First-principles data

[r2SCAN] WIr2Al8 (Immm): E_f = -0.58 eV/atom
[r2SCAN] FeCuAl2 (P4/mmm): E_f = -0.25 eV/atom
[r2SCAN+rVV10] Mn2CrVTe6 (R3): E_f = -0.47 eV/atom
[r2SCAN] Ca2AgGa (Amm2): E_f = -0.38 eV/atom
[r2SCAN] KRhF6 (R-3m): E_f = -2.06 eV/atom
[r2SCAN+U] V2O2(AsO4) (P212121): E_f = -2.12 eV/atom
[r2SCAN] Sr2ScAsO6 (Fm-3m): E_f = -2.89 eV/atom
[r2SCAN+rVV10] C17H14CuN5S (P-1): E_f = 0.00 eV/atom